First-principles data

ordered MoS0.5Se1.5 [Pmc21], sheet, 2 layers
functional: r²SCAN+D3(BJ)
remark: doubtful
IP: 5.65 eV

WRuIr2O8 [Cmm2]
functional: r2SCAN
cell length a: 6.452 Å
length of lattice vector b: 6.559 Å
unit cell dimension c: 6.203 Å